Calculated properties

We ran r2SCAN+D3(BJ)-ATM on neutral Zn on the Sn site in Mg$_3$ZnSn$_2$O$_8$ (Imm2) (28-atom cell) and found that its net magnetic moment of the simulation cell (spin only) is 2 μ_B and its maximum atom-resolved spin moment is 0.328 μ_B.
We ran r2SCAN+rVV10 on Bi at the Ti position in SnB$_2$TiO$_6$ (R$\bar{3}$) (1 in 4) and found that its net magnetic moment of the simulation cell (spin only) is 1 μ_B and its maximum atom-resolved spin moment is 0.215 μ_B.
We ran optPBE-vdW on a neutral Co vacancy (site 2 of 3) in La2Co3RuGe4 (P-4m2) (30-atom cell) (remark: doubtful) and found that its net magnetic moment of the simulation cell (spin only) is 2.029 μ_B.
When Ti at the Sc position (site 3 of 4) in Y$_2$Sc$_4$O$_9$ (Cm) (1 in 8) is calculated with DFT (r2SCAN), the net magnetic moment of the simulation cell (spin only) is 1 μ_B and the maximum atom-resolved spin moment is 0.680 μ_B.
When a neutral Na-on-In antisite in NaInGe2O6 (C2/c) (40-atom cell) is calculated with TASK, the net magnetic moment of the simulation cell (spin only) is 2 μ_B and the maximum atom-resolved spin moment is 0.735 μ_B.
We ran vdW-DF2 on Cl substituting for S (next to 3 Ti) in Hf2TiS4Se2 (P-3m1) (25% Cl) (remark: doubtful) and found that its net magnetic moment of the simulation cell (spin only) is 0.000 μ_B and its maximum atom-resolved spin moment is 0.000 μ_B.
When Fe at the Mo position in α-molybdenum trioxide (Pnma) (6.25% Fe) is calculated with rVV10 (remark: doubtful: the cells may differ in a second way, such as a distortion that only some of them made, so their differences needn't come from the stated change), the net magnetic moment of the simulation cell (spin only) is 4 μ_B and the maximum atom-resolved spin moment is 2.839 μ_B.
We ran DFT-PBEsol on a neutral F vacancy (next to 2 Mg) in Na2MgAlF7 (Imma) (44-atom cell) and found that its net magnetic moment of the simulation cell (spin only) is 1 μ_B and its maximum atom-resolved spin moment is 0.028 μ_B.